MPB, on r2SCAN with the gap of HSE06 run on SrSnTeO6 [P312] finished: shortest wavelength with anomalous dispersion in a waveguide = 635 nm
MPB, on r2SCAN+rVV10 with the gap of HSE06 run on lithium indium disulfide [Pna2_1] finished: shortest wavelength with anomalous dispersion in a waveguide = 759 nm
MPB, on r2SCAN with the gap of HSE06 run on Sr2GaSbO6 [I4/m] finished: shortest wavelength with anomalous dispersion in a waveguide = 649 nm
MPB, on r2SCAN run on Ba2CaTeO6 [Fm-3m], gap: own finished: shortest wavelength with anomalous dispersion in a waveguide = 619 nm
MPB, on r2SCAN with the gap of HSE06 run on Sn4TeS3 [Pm] (remark: the shortest wavelength that was tried) finished: shortest wavelength with anomalous dispersion in a waveguide = 1654 nm
MPB, on r2SCAN with the gap of HSE06 run on RbCa2Nb3O10 [P4/mmm] finished: shortest wavelength with anomalous dispersion in a waveguide = 640 nm
MPB, on r2SCAN with the gap of HSE06 run on PbTi2O5 [Pmmn] finished: shortest wavelength with anomalous dispersion in a waveguide = 616 nm
MPB, on r2SCAN run on Sr4ZrTi3O12 [I4mm], gap: own finished: shortest wavelength with anomalous dispersion in a waveguide = 796 nm